{"compound": "KGaSe₂", "space_group": "#15", "method": "hybrid DFT (HSE06)", "computed E_gap [eV]": 3.43}
{"compound": "Li₄SrSb₂", "space_group": "#166", "method": "DFT (PBEsol)", "Debye temperature derived from elastic moduli [K]": 309.7}
{"compound": "InGaSb₂", "space_group": "#156", "method": "hybrid DFT (HSE06)", "lowest optical-branch frequency at the BZ center (negative for an imaginary mode) [cm^-1]": 37.46}
{"compound": "ZnHfN₂", "space_group": "#166", "method": "AM05", "computed smallest valence-to-conduction band gap at the same k-point [eV]": 2.030}
{"compound": "Sn₃Ge₂C", "space_group": "#119", "system": "+1% uniaxial strain along [001]", "method": "HSE12s", "V/N [Å³/atom]": 23.9}
{"compound": "Zn₃Si", "space_group": "#47", "method": "RPA@r2SCAN", "remark": "doubtful: it includes the strain energy of another functional's geometry", "E_f [eV/atom]": 0.22}
{"compound": "Sr₂LaBiO₆", "space_group": "#148", "method": "hybrid DFT (HSE06)", "E_f [eV/atom]": -2.38}
{"compound": "PbB₂SnO₆", "space_group": "#148", "method": "DFT (PBEsol)", "V/N [Å³/atom]": 12.1}